DFT results

We ran HSE06 (relaxed in HSE06) on H interstitial in low-density amorphous InGaZnO4 (5.53 g/cm³) (168-atom sample no. 6, Fermi level at the conduction band minimum, against ½H2) (remark: a learned potential made the glass; not checked against measurements; includes a lasting rearrangement of the glass) and found that its minimum E_form over sites (q = -1, hydroxyl next to 2 trapped electrons) is -0.27 eV.
When hydrogen interstitial defect in amorphous In-Ga-Zn oxide of metal composition In:Ga:Zn = 2:3:1 (174-atom sample no. 7, Fermi level at the conduction band minimum, against ½H2) is calculated with r2SCAN (remark: a learned potential made the glass; not checked against measurements), the E_form (q = +1, most stable site) is -1.21 eV, the minimum formation energy across sites in the -1 charge state, excluding non-hydride configurations at -1 is 0.69 eV and the minimum E_form over sites (q = -1, hydroxyl next to 2 trapped electrons) is 0.40 eV.
We ran HSE06 on interstitial H in amorphous In-Zn oxide (In:Zn = 1:5) (150-atom sample no. 5, Fermi level at the conduction band minimum, against ½H2) (remark: a learned potential made the glass; not checked against measurements; the trap may ionise in a larger cell; includes a lasting rearrangement of the glass) and found that its minimum E_form over sites (q = -1, hydroxyl next to 2 trapped electrons) is 0.49 eV.
We ran r2SCAN on hydrogen interstitial defect in amorphous In-Ga-Zn oxide of metal composition In:Ga:Zn = 2:1:1 (171-atom sample no. 1, Fermi level at the conduction band minimum, against ½H2) (remark: a learned potential made the glass; not checked against measurements) and found that its E_form (q = +1, most stable site) is -1.24 eV and its minimum formation energy across sites in the -1 charge state, excluding non-hydride configurations at -1 is 0.95 eV.
When a-Ga2O3 with interstitial H (mean over samples, Fermi level at the conduction band minimum, against ½H2) is calculated with HSE06 (relaxed in HSE06) (remark: a learned potential made the glass; not checked against measurements), the E_form (q = +1, most stable site) is -0.16 eV and the minimum formation energy across sites in the -1 charge state, excluding non-hydride configurations at -1 is 0.10 eV.
We ran DD-PBE0 on a-In-Zn-O (In:Zn = 1:1) containing an H_i defect (162-atom sample no. 2, Fermi level at the conduction band minimum, against ½H2) (remark: a learned potential made the glass; not checked against measurements) and found that its E_form (q = +1, most stable site) is -1.07 eV and its minimum formation energy across sites in the -1 charge state, excluding non-hydride configurations at -1 is 0.59 eV.
When interstitial H in amorphous In-Zn oxide (In:Zn = 2:1) (168-atom sample no. 7, Fermi level at the conduction band minimum, against ½H2) is calculated with DD-PBE0 (remark: a learned potential made the glass; not checked against measurements), the E_form (q = +1, most stable site) is -1.10 eV and the minimum formation energy across sites in the -1 charge state, excluding non-hydride configurations at -1 is 0.62 eV.
When V_O defect in amorphous In-Ga oxide, In/Ga = 1/5 (180-atom sample no. 3, Fermi level at the conduction band minimum, against ½O2) is calculated with DD-PBE0 (remark: a learned potential made the glass; not checked against measurements), the E_form (q = +2, most stable site) is 3.58 eV and the E_form (q = 0, most stable site) is 2.83 eV.
When V_O defect in amorphous In-Ga oxide, In/Ga = 1/1 (180-atom sample no. 8, Fermi level at the conduction band minimum, against ½O2) is calculated with HSE06 (remark: a learned potential made the glass; not checked against measurements), the E_form (q = 0, most stable site) is 2.53 eV.
We ran HISS on V_O defect in amorphous Ga-Zn oxide, Ga/Zn = 1/2 (156-atom sample no. 3, Fermi level at the conduction band minimum, against ½O2) (remark: a learned potential made the glass; not checked against measurements) and found that its E_form (q = +2, most stable site) is 4.40 eV and its E_form (q = 0, most stable site) is 3.01 eV.
We ran r2SCAN on hydrogen interstitial defect in amorphous In-Ga-Zn oxide of metal composition In:Ga:Zn = 2:1:2 (mean over samples, Fermi level at the conduction band minimum, against ½H2) (remark: a learned potential made the glass; not checked against measurements) and found that its E_form (q = +1, most stable site) is -1.44 eV and its minimum formation energy across sites in the -1 charge state, excluding non-hydride configurations at -1 is 0.99 eV.
We ran DD-PBE0 on an O vacancy in amorphous In-Ga-Zn oxide (In:Ga:Zn = 1:3:2) (168-atom sample no. 6, Fermi level at the conduction band minimum, against ½O2) (remark: a learned potential made the glass; not checked against measurements) and found that its E_form (q = +2, most stable site) is 3.73 eV and its E_form (q = 0, most stable site) is 2.60 eV.
We ran HSE06 on a-In-Ga-O (In:Ga = 1:2) containing an H_i defect (180-atom sample no. 4, Fermi level at the conduction band minimum, against ½H2) (remark: a learned potential made the glass; not checked against measurements) and found that its E_form (q = +1, most stable site) is -1.07 eV and its minimum formation energy across sites in the -1 charge state, excluding non-hydride configurations at -1 is 0.55 eV.